{"formula": "post-perovskite Fe2O3", "xc": "r2SCAN+U", "ΔEf [eV per atom]": -1.53, "experimental value": "Fe2O3 (haematite, R-3c): formation enthalpy = -824.2 kJ/mol (298.15 K)"}
{"formula": "trigonal scandium indium oxide (Sc2In4O9)", "sg": "P-3c1", "xc": "r2SCAN", "ΔEf [eV per atom]": -2.48}
{"formula": "antipovite (Cu5O2(PO4)2)", "xc": "r2SCAN+U", "ΔEf [eV per atom]": -1.54}
{"formula": "CaPtGe2", "sg": "Immm", "xc": "r2SCAN", "ΔEf [eV per atom]": -0.79}
{"formula": "rhombohedral Li-Au-Bi compound Li3AuBi", "sg": "R3m", "xc": "r2SCAN", "ΔEf [eV per atom]": -0.45}
{"formula": "Mn8Si2B3", "sg": "Pmmn", "xc": "r2SCAN", "ΔEf [eV per atom]": -0.32}
{"formula": "monoclinic holmium nickel selenide (Ho6NiSe5)", "sg": "C2/m", "xc": "r2SCAN", "ΔEf [eV per atom]": -1.80}
{"formula": "B2 PdAl", "xc": "r2SCAN", "ΔEf [eV per atom]": -0.89, "experimental value": "PdAl (phase not stated): formation enthalpy = -180 kJ/mol"}
{"formula": "As2Se5", "sg": "Fdd2", "xc": "r2SCAN", "ΔEf [eV per atom]": -0.07}
{"formula": "tetragonal strontium silver silicide (SrAg3Si)", "sg": "P4/nmm", "xc": "PBEsol", "ΔEf [eV per atom]": -0.25}
{"formula": "orthorhombic Fe-Ni compound Fe3Ni", "sg": "Cmmm", "xc": "r2SCAN", "ΔEf [eV per atom]": -0.03}
{"formula": "orthorhombic Zr-Zn-Al compound Zr2Zn2Al", "sg": "Cmmm", "xc": "r2SCAN", "ΔEf [eV per atom]": -0.43}
{"formula": "hexagonal CN", "sg": "P63/mmc", "xc": "r2SCAN", "ΔEf [eV per atom]": 0.30}
{"formula": "RbOH", "sg": "Cmc21", "xc": "r2SCAN", "ΔEf [eV per atom]": -1.41, "experimental value": "RbOH (P21/m): formation enthalpy = -418 kJ/mol, or -1.44 eV/atom (298.15 K)"}
{"formula": "tetragonal Mn-Ga-Al compound MnGaAl", "sg": "P4/nmm", "xc": "r2SCAN", "ΔEf [eV per atom]": -0.18}
{"formula": "cupromolybdite (Cu3Mo2O9)", "xc": "r2SCAN+U", "ΔEf [eV per atom]": -1.44}
{"formula": "rhombohedral silver gold sulfide (Ag3AuS2)", "sg": "R-3m", "case": "NM calculation", "xc": "r2SCAN+rVV10", "ΔEf [eV per atom]": 0.04}
{"formula": "cubic iron germanide (Fe13Ge3)", "sg": "Pm-3m", "xc": "r2SCAN", "ΔEf [eV per atom]": -0.04}
{"formula": "orthorhombic GaAlTeS2", "sg": "Cmc21", "xc": "HSE06+D3", "ΔEf [eV per atom]": -0.80}
{"formula": "monoclinic Cu2HgSiSe2S2", "sg": "C2", "xc": "r2SCAN", "ΔEf [eV per atom]": -0.42}
{"formula": "orthorhombic praseodymium cobalt carbide (Pr2CoC)", "sg": "Immm", "xc": "r2SCAN", "ΔEf [eV per atom]": -0.16}
{"formula": "tetragonal Mg3BN3", "sg": "P4/mmm", "xc": "r2SCAN", "ΔEf [eV per atom]": -0.97}
{"formula": "ThPt3", "sg": "P63/mmc", "xc": "r2SCAN", "ΔEf [eV per atom]": -1.14}
{"formula": "hexagonal BaAl(BO3)F2", "sg": "P63/m", "xc": "r2SCAN+rVV10", "ΔEf [eV per atom]": -3.50}
{"formula": "orthorhombic Ir-Ga compound IrGa2", "sg": "Cmcm", "xc": "r2SCAN", "ΔEf [eV per atom]": -0.50}
{"formula": "tetragonal lanthanum platinum silicide (LaPt3Si)", "sg": "P4mm", "xc": "r2SCAN", "ΔEf [eV per atom]": -1.18}
{"formula": "tetragonal gadolinium gold telluride (GdAuTe2)", "sg": "P-421m", "xc": "r2SCAN", "ΔEf [eV per atom]": -1.00}
{"formula": "tetragonal molybdenum oxide (Mo2O5)", "sg": "I-4", "xc": "r2SCAN+U", "ΔEf [eV per atom]": -1.91}
{"formula": "tetragonal palladium indium arsenide (Pd5InAs)", "sg": "P4/mmm", "xc": "r2SCAN+rVV10", "ΔEf [eV per atom]": -0.53}
{"formula": "monoclinic In2O(PO4)", "sg": "C2/m", "xc": "r2SCAN", "ΔEf [eV per atom]": -2.04}
{"formula": "tetragonal Pd-Tl compound PdTl2", "sg": "I4/mcm", "xc": "r2SCAN", "ΔEf [eV per atom]": -0.17}
{"formula": "CeSi", "sg": "Pnma", "xc": "r2SCAN", "ΔEf [eV per atom]": -0.74}